Computed values

monoclinic yttrium cyanamide (C2/m, no. 12) by DFT (r2SCAN) → effective electron mass at 3° to the c direction 0.32 m0, effective mass of electrons along the crystallographic b axis 2.4 m0, m_e* (3° from a*) 9.5 m0
Rb2KNaH4 (Cmcm) by DFT (r2SCAN) → electron effective mass along a 0.54 m0, electron effective mass along c 0.69 m0, effective mass of electrons along the crystallographic b axis 3.1 m0
monoclinic Na3Nd2DySe6 (C2/m, no. 12) by r²SCAN+rVV10 → electron effective mass along a 0.45 m0, effective mass of electrons along the crystallographic b axis 0.45 m0, effective mass of electrons along the ab-plane normal 0.63 m0
orthorhombic KTb2CuS4 (Cmcm, no. 63) by DFT (r2SCAN) → electron effective mass along a 0.31 m0, effective mass of electrons along the crystallographic b axis 0.95 m0, electron effective mass along c 2.7 m0